compound & space group & functional & formation energy from the elements [eV per atom] \\
\hline
Li$_{9}$Si$_{4}$ & P6$_{3}$/mmc, hexagonal & PBE & -0.25 \\